Calculated properties

| crystal | system | theory | remark | energy change on moving the solute from its most stable bulk Cu site to the most stable segregation site (negative if bound) [eV] |
|---|---|---|---|---|
| Cl at the Σ17 (410)[001] symmetric tilt grain boundary in fcc Cu | 1.26 solute atoms per nm² | DFT (PBEsol) | the same calculation in r2SCAN missed its lab check | -1.13 |